First-principles data

Calculations on HfGe2Si3N8 (space group Cm) with PBEsol (remark: doubtful: it includes the strain energy of another functional's geometry) yield an energy of mixing from Ge3Si3N8 and Hf3Si3N8 in the Imm2 structure of 69.24 meV/atom.